First-principles data

The ligand transfer F* + TiBr4 → Br* + TiFBr3, which hands Br to a top Li atom (originally bonded to 5 F) on LiF(100) slab (periodic surface cell, 1.18 nm² in area) was studied in r2SCAN+rVV10, where its length of the newly formed Br-Li bond in the product equals 2.55 Å.